{"compound": "Be4SeS3", "space_group": "P-43m", "method": "GW (G₀W₀@PBEsol)", "calculated band gap [eV]": 3.81}
{"compound": "MgCdZnTe3", "space_group": "P63mc", "method": "HSE06@PBE", "calculated band gap [eV]": 1.80}
{"compound": "Na2CdSnTe4", "space_group": "I-42m", "system": "(100) surface, 8.2 Å film", "method": "HSE06@PBE", "calculated band gap [eV]": 1.74}
{"compound": "ordered Zn0.5Hg0.5S", "space_group": "P-4m2", "method": "HSE06", "calculated band gap [eV]": 1.62}